Calculated properties

Calculations on the chromium vanadium sulfide CrVS₄ in P6̄m2, #187 (600 K) with r²SCAN+rVV10 yield a cubic-to-harmonic force ratio in percent at classical thermal displacements of 19, a four-phonon scattering as a percentage of all scattering of heat-carrying phonons of 6 and a percent of lattice heat conduction due to interband phonon tunneling of 0.00.
With r²SCAN, we obtain for intermetallic Mn₂CoSn in Imm2, #44 (600 K) a cubic-to-harmonic force ratio in percent at classical thermal displacements of 23, a four-phonon scattering as a percentage of all scattering of heat-carrying phonons of 9 and a percent of lattice heat conduction due to interband phonon tunneling of 12.
Calculations on zircon-type dysprosium arsenate (600 K) with r²SCAN yield a cubic-to-harmonic force ratio in percent at classical thermal displacements of 20, a four-phonon scattering as a percentage of all scattering of heat-carrying phonons of 9 and a percent of lattice heat conduction due to interband phonon tunneling of 8.
Calculations on zinc thioaluminate (ZnAl₂S₄) in Fd3̄m, #227 (300 K) with r²SCAN yield a cubic-to-harmonic force ratio in percent at classical thermal displacements of 16, a four-phonon scattering as a percentage of all scattering of heat-carrying phonons of 4 and a percent of lattice heat conduction due to interband phonon tunneling of 5.
With r²SCAN, we obtain for strontium nitride chloride (Sr₂NCl) in R3̄m, #166 (600 K) a cubic-to-harmonic force ratio in percent at classical thermal displacements of 24, a four-phonon scattering as a percentage of all scattering of heat-carrying phonons of 17 and a percent of lattice heat conduction due to interband phonon tunneling of 11.
With r²SCAN, we obtain for B20 PtAl in P2₁3, #198 (600 K) a cubic-to-harmonic force ratio in percent at classical thermal displacements of 24, a four-phonon scattering as a percentage of all scattering of heat-carrying phonons of 20 and a percent of lattice heat conduction due to interband phonon tunneling of 5.
With r²SCAN+U, we obtain for V2Si2O7 in P-1 (at 600 K) a cubic-to-harmonic force ratio in percent at classical thermal displacements of 18, a four-phonon scattering as a percentage of all scattering of heat-carrying phonons of 21 and a percent of lattice heat conduction due to interband phonon tunneling of 19.
With r²SCAN+rVV10, we obtain for Sr₆Se₅S in C2/m, #12 (600 K) a cubic-to-harmonic force ratio in percent at classical thermal displacements of 26 and a four-phonon scattering as a percentage of all scattering of heat-carrying phonons of 18.
Calculations on AcBrClF in R3m (at 600 K) with r²SCAN+rVV10 yield a cubic-to-harmonic force ratio in percent at classical thermal displacements of 26, a four-phonon scattering as a percentage of all scattering of heat-carrying phonons of 22 and a percent of lattice heat conduction due to interband phonon tunneling of 9.
Calculations on ZrSnO4 in Cmmm (at 600 K) with r²SCAN yield a cubic-to-harmonic force ratio in percent at classical thermal displacements of 19, a four-phonon scattering as a percentage of all scattering of heat-carrying phonons of 7 and a percent of lattice heat conduction due to interband phonon tunneling of 4.
Calculations on TlBS₃ in P2₁/c, #14 (300 K) with r²SCAN yield a cubic-to-harmonic force ratio in percent at classical thermal displacements of 16, a four-phonon scattering as a percentage of all scattering of heat-carrying phonons of 20 and a percent of lattice heat conduction due to interband phonon tunneling of 27.
With r²SCAN, we obtain for TlAs₂O₆ in P3̄1m, #162 (600 K) a cubic-to-harmonic force ratio in percent at classical thermal displacements of 16, a four-phonon scattering as a percentage of all scattering of heat-carrying phonons of 9 and a percent of lattice heat conduction due to interband phonon tunneling of 16.
Calculations on HoMoB4 in Pbam (at 600 K) with r²SCAN yield a cubic-to-harmonic force ratio in percent at classical thermal displacements of 16, a four-phonon scattering as a percentage of all scattering of heat-carrying phonons of 3 and a percent of lattice heat conduction due to interband phonon tunneling of 3.
With r²SCAN+U, we obtain for the strontium chromium osmium oxide Sr₂CrOsO₆ in R3̄, #148 (600 K) a cubic-to-harmonic force ratio in percent at classical thermal displacements of 21, a four-phonon scattering as a percentage of all scattering of heat-carrying phonons of 28 and a percent of lattice heat conduction due to interband phonon tunneling of 30.
Calculations on Ba₃SrSb₂O₉ in P1̄, #2 (300 K) with r²SCAN yield a cubic-to-harmonic force ratio in percent at classical thermal displacements of 16, a four-phonon scattering as a percentage of all scattering of heat-carrying phonons of 19 and a percent of lattice heat conduction due to interband phonon tunneling of 52.
Calculations on CrSnSbO6 in P42nm (at 300 K) with r²SCAN+U yield a cubic-to-harmonic force ratio in percent at classical thermal displacements of 13, a four-phonon scattering as a percentage of all scattering of heat-carrying phonons of 3 and a percent of lattice heat conduction due to interband phonon tunneling of 1.